DFT results

formula & system & functional & remark & result \\
\hline
a Si dangling bond (backed by three N) with added F near the interface of Si3N4 on the polar faces of GaN & 1.0 Å into the amorphous Si3N4 from interface 2, the N face, (000-1), of GaN against Si3N4 & HSE06 & one site in one model; the glass itself may hold the carrier; a lower structure may be missing; involves a charge at which the stack's own anions bond to each other; the carrier is trapped on other atoms nearby; this method missed its lab check & ε(+2/+1) − E$_{VBM}$, GaN 0.32 eV \\
interstitial O near the interface of Al2O3 on GaN(0001) & 3.8 Å into the amorphous Al2O3 from interface 1, the Ga face, (0001), of GaN against Al2O3, bonded to 2 Al + 1 O at charge 0, bonded to 3 Al at charge -2 & r2SCAN & one site in one model; the same calculation in HSE06 missed its lab check & ε(0/-2) − E$_{VBM}$, GaN 0.44 eV \\
an N vacancy near the interface of Al2SiO5 on GaN(0001) & 0.8 Å into the GaN from interface 2, the N face, (000-1), of GaN against Al2SiO5 & TASK & one site in one model; includes a wider rearrangement of the stack; the same calculation in HSE06 missed its lab check & ε(+3/+1) − E$_{VBM}$, GaN 0.22 eV; ε(+1/-1) − E$_{VBM}$, GaN 3.05 eV \\
interstitial oxygen near the interfaces of SiO$_2$ with the two polar faces of GaN & 0.1 Å into the GaN from interface 1, the Ga face, (0001), of GaN against SiO2, bonded to 2 Si at charge 0, bonded to 2 Ga at charge -2 & HISS & one site in one model; the same calculation in HSE06 missed its lab check & ε(-1/-2) − E$_{VBM}$, GaN 2.67 eV \\